amorphous Al₂O₃ surface with an OH density of 7.2 nm⁻², reaction [C6H5N]H* + Ru(EtCp)2 → [C6H5N]Ru(EtCp)* + EtCpH (Ru(EtCp)2 = bis(ethylcyclopentadienyl)ruthenium) at a full inhibitor layer of aniline (bound by aniline + OH* → C6H6N* + H2O; 4.5 per nm²), less one molecule per cell,, 1.11 nm² cell | rev-vdW-DF2//r2SCAN+rVV10 (remark: not checked against measurements; one patch of a glass that a learned potential made; the slab has a lower form) | reaction energy with the products still adsorbed, referenced to the separated reactants 2.33 eV | ΔE_rxn (separated reactants → separated products) 2.15 eV